Simulation summary

## La diffusion in fcc Rh (bulk)
RPBE results
remark: the same calculation in r2SCAN missed its lab check
La–V pair migration energy (Rh sites): 1.86 eV